Calculated properties

Crystal; Theory; Remark; Result
rhombohedral RbErS₂(101̄4) with a cubic BaF₂(110) overlayer; r2SCAN+rVV10; -; "separation work 0.703 J m-2; minimum atom–atom distance between film and substrate 2.31 Å; interface dipole potential step ΔV -2.14 eV"
monoclinic Ag₂SiS₃(001) with a cubic CaO(100) overlayer; r2SCAN+rVV10; -; "separation work 0.602 J m-2; minimum atom–atom distance between film and substrate 2.26 Å; interface dipole potential step ΔV -1.11 eV"
P-3m1 Co2AlSi2(01-11) on Fm-3m MgO(100); r2SCAN+rVV10; this method failed a lab check: work of separation; separation work 0.965 J m-2
rhombohedral CdCN₂(011̄2) with a cubic CaO(100) overlayer; r2SCAN+rVV10; -; "separation work 0.975 J m-2; minimum atom–atom distance between film and substrate 2.35 Å; interface dipole potential step ΔV -1.15 eV"
P-3m1 CaI2(0001) on P-3m1 MgBr2(0001); r2SCAN+rVV10; -; "separation work 0.150 J m-2; minimum atom–atom distance between film and substrate 3.80 Å; interface dipole potential step ΔV 0.0432 eV"
cubic GaP(111)B with a fcc Cu(111) overlayer; r2SCAN+rVV10; this method failed a lab check: work of separation; separation work 2.18 J m-2
orthorhombic LaAsTe(001) with a tetragonal SrHCl(001) overlayer; r2SCAN+rVV10; -; "separation work 0.528 J m-2; minimum atom–atom distance between film and substrate 2.95 Å; interface dipole potential step ΔV -0.0269 eV"
Pt(111) on LiTaO3(10−10) (lithium niobate structure); r2SCAN+rVV10; this method failed a lab check: a work of adhesion's change between two substrates; "ideal work of separation (W_sep) 1.24 J m-2; interfacial work of adhesion (bounded above by 2γ of the metal) 1.24 J m-2; equilibrium contact angle 114 deg"
wurtzite-derived Zn₂PN₃(100) with an orthorhombic MgSiN₂(010) overlayer; r2SCAN+rVV10; -; "separation work 3.60 J m-2; minimum atom–atom distance between film and substrate 1.85 Å; interface dipole potential step ΔV 0.220 eV"
tetragonal In₂S₃(001) with a tetragonal Ca₂ZnN₂(001) overlayer; r2SCAN+rVV10; -; "separation work 0.874 J m-2; minimum atom–atom distance between film and substrate 2.14 Å; interface dipole potential step ΔV -3.05 eV"
cubic AlP(110) with a cubic LiCl(100) overlayer, coincidence cell 2; r2SCAN+rVV10; -; "separation work 0.363 J m-2; minimum atom–atom distance between film and substrate 2.32 Å; interface dipole potential step ΔV -1.19 eV"
tetragonal TlInSe₂(211) with an orthorhombic FeAl₃Si₂(001) overlayer; r2SCAN+rVV10; this method failed a lab check: work of separation; separation work 1.20 J m-2
P63/mmc C(0001) on Fm-3m K2Te(111); r2SCAN+rVV10; this method failed a lab check: work of separation; separation work 0.229 J m-2
P42/nmc HfO2(101) on P42/nmc ZrO2(101); r2SCAN+rVV10; -; "separation work 3.09 J m-2; minimum atom–atom distance between film and substrate 2.06 Å; interface dipole potential step ΔV 0.108 eV"
spinel MgSc₂S₄(100) with a B1 CdO(100) overlayer; r2SCAN+rVV10; -; "separation work 0.821 J m-2; minimum atom–atom distance between film and substrate 1.92 Å; interface dipole potential step ΔV -2.13 eV"
bixbyite Gd₂O₃(110) with a cubic CdSe(110) overlayer; r2SCAN+rVV10; -; "separation work 0.679 J m-2; minimum atom–atom distance between film and substrate 2.17 Å; interface dipole potential step ΔV 2.01 eV"